Computed values

A neutral In vacancy (site 1 of 8) in a sheet of In8TeS2Se5 (32-atom cell) was studied in DFT (LDA) (remark: doubtful), where its work function Φ equals 5.5 eV.

Within HISS, a (10-10)-oriented surface of CaVGe3 [P63/mmc] (10.6 Å thick film) is found to have a work function Φ of 4.2 eV.

A (101)-oriented surface of CaRhSb2 [P4/nmm] (7.9 Å thick film) was studied in hybrid DFT (HSE06), where its work function Φ equals 4.3 eV.

Within hybrid DFT (HSE06), a (010)-oriented surface of AgSbSe [Pnma] (10.7 Å thick film) is found to have a work function Φ of 5.0 eV.

Within N12, a sheet of Hf2ZrTiTe8 [C2/m] (1 layer) is found to have a work function Φ of 4.6 eV.

The (101) surface of Ti4SiBi2 [I4/mcm] (6.6 Å film) was studied in optB88-vdW, where its work function Φ equals 3.7 eV.

The (110) surface of L10 CoNi [P4/mmm] (8.6 Å film) was studied in rMGGAC, where its work function Φ equals 4.6 eV.

The (100) surface of In5P4As [I-4] (4.7 Å film) was studied in DFT (PBEsol) (remark: doubtful), where its work function Φ equals 4.4 eV.

Within hybrid DFT (HSE06), a (10-10)-oriented surface of Zr3Ti3GeSi2 [P-62m] (18.2 Å thick film) is found to have a work function Φ of 3.5 eV.

Within r2SCAN-L, the (110) surface of Pd2Al [I4/mmm] (14.5 Å film) is found to have a work function Φ of 4.6 eV.

Within DFT (r2SCAN), a (001)-oriented surface of In2Sn [C2/m] (13.0 Å thick film) is found to have a work function Φ of 4.1 eV.

A (100) surface slab of Au3CuIn (slab thickness of about 8 Å, indexed in the ordered cell, In atoms nearest the surface replaced with Sn) was studied in DFT (LDA), where its work function Φ equals 4.9 eV.

Within DFT (r2SCAN), a (010)-oriented surface of Pt2B [Fddd] (8.6 Å thick film) is found to have a work function Φ of 5.4 eV.

Within hybrid DFT (HSE06), a (100)-oriented surface of Ag4Al5 [I4/mmm] (4.3 Å thick film) is found to have a work function Φ of 4.3 eV.

Within vdW-DF3-opt2, a (10-10)-oriented surface of MoPd2Au2 [P-3m1] (9.7 Å thick film) is found to have a work function Φ of 5.1 eV.

A (11-20)-oriented surface of Zr2S [P-3m1] (3.5 Å thick film) was studied in r2SCAN+SOC, where its work function Φ equals 3.7 eV.